First-principles data

Task: estimate the DFT-r2SCAN result for Mg₄SeTe₃ in R3m, No. 160 (in the unit cell of Mg₄STe₃) (remark: without LO-TO splitting).
Answer: highest phonon wavenumber at q = 0 (without LO–TO splitting) 319 cm^-1

Q: What does rVV10 give for tungsten fluoride (WF₅) in C2/c, No. 15 (+2.4% (001) biaxial strain)?
A: The minimum optical phonon frequency ω_min at the Γ point (imaginary modes negative) is 61.85 cm^-1.

Q: What does DFT-HSE06 give for manganese zinc cobalt selenide (MnZn₂CoSe₄) in P-42m, No. 111 (ε_[001] = +0.75%, uniaxial)?
A: The average transverse strain is -0.156 %.

Q: What does PET-MAD-S 1.6 (machine-learned potential) give for titanium indium sulfide (Ti₂InS) in R3m, No. 160?
A: The enthalpy of formation is -0.93 eV per atom.

Task: estimate the DFT-r2SCAN result for MgAgSe₂O₆ in C2/m, No. 12.
Answer: lattice parameter along the a axis 8.338 Å, unit-cell parameter b 5.442 Å, unit cell dimension c 6.479 Å, calculated density 4.374 g/cm³, ⟨dNN⟩ 1.768 Å and β (conventional cell) 94.12 deg

Q: What does r²SCAN+D3(BJ) give for HfSnS₂Se₂ in Cm, No. 8?
A: The enthalpy of formation is -1.06 eV per atom.

Task: estimate the r²SCAN+D3(BJ) result for 1T-SiTe₂ in P-3m1, No. 164 (remark: without LO-TO splitting).
Answer: highest phonon wavenumber at q = 0 (without LO–TO splitting) 334 cm^-1

Task: estimate the MS1 result for Rh₂Pt intermetallic in Immm, No. 71.
Answer: V/N 14.0 Å³ per atom